Computed values

Q: What does ωB97X-D3(BJ) give for gaseous Se(iPr)2 (name: diisopropylselenium)?
A: The Se–C interatomic distance (central atom to ligand) is 1.954 angstrom and the ∠C–Se–C is 101 degrees.